Computed values

NiAs-type BaO (P63/mmc), -1% biaxial strain in the (11-20) plane / HSE06 hybrid DFT / theoretical minimum direct band gap: 3.820 eV / E_strain: 1.740 meV atom⁻¹ / average in-plane normal stress (+ tensile, − compressive): -1.367 GPa; vs measured: unstrained BaO (NaCl type, Fm-3m): smallest direct gap = 3.98 eV (single crystal, 2 K, direct gap at X point)
ordered Cd0.75Hg0.25S0.5Te0.5 (R3m) / optB86b-vdW (remark: doubtful: it includes the strain energy of another functional's geometry) / heat of formation: -0.40 eV atom⁻¹
SrScRu2Ge2 (P4mm) / AM05 / heat of formation: -0.52 eV atom⁻¹
Ta4CSb2P (P-3m1) / HSE06 hybrid DFT / heat of formation: -0.36 eV atom⁻¹
HfSSe (Pnma) / DFT (PBEsol) / isotropic shear modulus μ (Hill approximation): 37.83 GPa / E_VRH: 98.61 GPa / ν_H: 0.303 / speed of sound (longitudinal, polycrystalline): 4.145 km s⁻¹ / transverse elastic wave velocity in the polycrystal: 2.203 km s⁻¹
ordered LiNaS0.5Te0.5 (P4mm) / PBEsol+D3(BJ) / average volume per atom: 20.8 A^3/atom
Zn2As3Br (C2/c) / DFT (PBEsol) / average volume per atom: 22.0 A^3/atom
Ra4BiP3H4 (R3m) / r2SCAN meta-GGA (remark: doubtful) / static dielectric constant ε_0: 16.1
SrHfPt (P4/nmm) / r2SCAN meta-GGA / cell length a: 4.690 Å / cell parameter along the c axis: 7.406 Å / mass density: 9.403 g/cm³ / average nearest-neighbor distance ⟨d_NN⟩: 2.922 Å
PtTe (R3m) / DFT (PBEsol) / electronic DOS in a window of about ±0.2 eV centered on the Fermi energy: 0.463 states/eV per atom
Na2Al2Po3Te (Fmm2) / r2SCAN meta-GGA / average volume per atom: 31.3 A^3/atom
ordered Al0.5In0.5SiS3 (Cm), under uniaxial strain of -1.2% in the [100] direction / HSE06+D3(BJ) / lowest zone-center optical phonon frequency (negative if imaginary): 61.46 1/cm
Li2HgSiSe4 (I-42m) / HSE06 hybrid DFT / heat of formation: -0.84 eV atom⁻¹
TaRuPtCu (Pmmm) / TM / theoretical energy gap: 0.00 eV
KZrPO5 (C2/c) / HSE06 hybrid DFT / theoretical energy gap: 5.61 eV
Sc6Al2CN (Fm-3m), +2.4% uniaxial strain along [111], other dimensions held / r2SCAN+rVV10 / electronic DOS in a window of about ±0.2 eV centered on the Fermi energy: 0.323 states/eV per atom / E_strain: 6.962 meV atom⁻¹ / uniaxial stress (+ tensile, − compressive): 5.298 GPa